Crystal  Symmetry  System  Method  Remark  Result
In4PSb3  I-42m, tetragonal  -  PET-OMAD-S (machine-learned potential)  -  shear modulus (Hill average) 21.01 GPa; Young's modulus (Hill average) 54.89 GPa; elastic constant C11 65.63 GPa; elastic constant C12 38.11 GPa; elastic constant C13 38.07 GPa; elastic constant C33 64.34 GPa
LiZnGe  P63/mmc  -  r²SCAN  -  density of states within about 0.2 eV of the Fermi level 0.212 states/eV per atom; shear modulus (Hill average) 29.65 GPa; Young's modulus (Hill average) 75.71 GPa; elastic constant C11 159.1 GPa; elastic constant C12 41.74 GPa; elastic constant C13 18.28 GPa
Zn2OCl2  Fddd, orthorhombic  +1.5% uniaxial strain along [001]  LDA  -  theoretical band gap 2.33 eV
WMoRuCo  Pmm2, orthorhombic  -  vdW-DF-cx  doubtful: it includes the strain energy of another functional's geometry  formation energy 0.07 eV per atom